Compound & Symmetry & System & Method & Remark & Result \\
\hline
diffusion of the pair of substitutional S and a vacancy on Si sites along the coincidence interface of tetragonal WSi2(110) with Si-terminated 3C-SiC(111) & - & coincidence-site match of 4:9 surface cells, θ = 0.2°, SiC strain -1.7%, -2.5% & RPBE & the same calculation in r2SCAN missed its lab check; an idealized interface & segregation energy from the same defect in bulk WSi2 (negative if bound) -1.35 eV \\
interstitial La in amorphous WO$_3$ & - & q = +3, ensemble mean over amorphous models, lowest-energy site in each & r²SCAN & this method missed its lab check; a learned potential made the glass & distance from La to its nearest atom 2.33 Å \\
α-cristobalite SiO$_2$(101) surface with 4.9 single silanol groups per nm² & - & band of the O-C stretch of CH3 bonded to O (the lower in wavenumber of 2 such; one mode per cell) at the reacting site after the step O-Hf(OMe)3* + H2O → O-Hf(OH)(OMe)2* + MeOH (earlier: Hf(OMe)4 monomer binds at O-H and loses OMe as MeOH), slab model with a cell area of 1.6 nm² & rev-vdW-DF2 & the product may have lower forms & mean length of the stretching bonds 1.423 Å \\
reaction Ti(CH3)2Cp2* → Ti(CH3)2(Cp)* + (Cp)* on Si/Ti-terminated Ti5Si3(0001) & - & - & r2SCAN+rVV10//rev-vdW-DF2 & the same calculation in rev-vdW-DF2 missed its lab check; run without spin, with rev-vdW-DF2's change with spin added; the program warned about an electronic state; the path may rise further; only an estimate, as no saddle converged & activation barrier from the adsorbed reactant 0.42 eV; energy of the transition state relative to the gas-phase reactant -1.50 eV \\
HCO adsorbed on Ru(0001) with a precoverage of 2.0 CH$_2$CHCHCH$_2$ nm⁻² & - & periodic surface cell of 1.02 square nanometres & rev-vdW-DF2 & this method missed its lab check on clean surfaces; an adsorbed state may be short-lived & formation energy (against CH4(g), H2O(g) and H2(g)) 1.08 eV \\
arsenic vacancy (V_As) close to the interface of indium-terminated InAs(001) with HfO$_2$ & - & distance into InAs from interface 1 of 1.9 Å, interface 1 being the upper (001) face of InAs with cation termination, against HfO$_2$, neighbours 4 In & HISS & one site in one model; includes a wider rearrangement of the stack; not converged with the cell's size; the same calculation in HSE06 missed its lab check & effective correlation energy U (charge 0) -0.23 eV; effective correlation energy U (charge -1) 0.65 eV; effective correlation energy U (charge -2) -0.24 eV; effective correlation energy U (charge -3) 1.16 eV \\
second transition state in the aqueous cleavage of the Zr-O bond of Zr(OH)$_2$F-OZr(OH)$_3$ (a cluster model of ZrO$_2$) by H$_2$O$_2$ (keeping its O-O bond) & - & 3 further explicit waters, etchant at 1 mol/L, a path on which the metal first binds the new group; at this point: H transfer & ωB97M-V/SMD//B3LYP-D4 & - & Zr-O Wiberg bond order (bond to the leaving group) 0.76 \\
(2×1) Si(100) with H on every dimer atom, one each & - & etch step (*Si)2(*SiH)SiCl + Cl2(g) → (*Si)(*SiH)SiCl2 + *SiCl (Cl2 breaking the Si-Si back bond), in-plane supercell area: 1.18 nm2 & r2SCAN+rVV10 & - & length of the new Si-Cl bond in the product (shorter of two) 2.10 Å; length of the new Si-Cl bond in the product (longer of two) 2.15 Å \\
3C-SiC & F-43m & vanadium (V, which isn't a vacancy) on Si's site, 3C polytype, charge -1, spin 1, about Td symmetry, nucleus: C with 3 Si at 1.85 Å and 1 V at 2.02 Å, 2.02 Å from the atom with the most spin, mean of 4 alike & r2SCAN on HSE06 geometries & in a test radical the isotropic part was over 25% off the all-electron value & isotropic ¹³C hyperfine coupling a -11.6 MHz; axial ¹³C hyperfine coupling b (A∥ = a + 2b) 0.37 MHz \\
a-InGaZnO (In:Ga:Zn = 4:1:1) & - & In atom (bonded to 5 O at 2.03 to 2.53 Å), defect-free, melt-quenched sample 7 & HSE06 on r2SCAN geometries & such values missed their lab check, which had only other elements; a learned potential made the glass & quadrupole coupling C_Q of ¹¹⁵In 263 MHz \\
bare SrO-terminated tetragonal SrTiO$_3$(001) after adsorption of 7.4 HBr per nm² & - & in-plane supercell area: 1.21 nm2 & r2SCAN+rVV10 & a rebuilt layer, which a real surface needn't reach; from a provisional projection & mean H-O ICOHP (added H bonded to 1 O) -9.39 eV; mean H-O bond order ICOBI (added H bonded to 1 O) 0.76 \\
In-Zn-O in the amorphous phase (In:Zn at. ratio 1:2) & - & O atom (bonded to 1 In and 3 Zn; 2.82 Å from the defect) at an O vacancy holding one H (charge +1; as H on metal; the missing O was bonded to 2 In and 1 Zn; nearest metals Zn at 1.8 Å, In at 2.0 Å, In at 2.3 Å, In at 3.2 Å and Zn at 3.5 Å) & r²SCAN & such values missed their lab check; a learned potential made the glass & quadrupole coupling C_Q of ¹⁷O -1.25 MHz; field-gradient asymmetry η 0.64 \\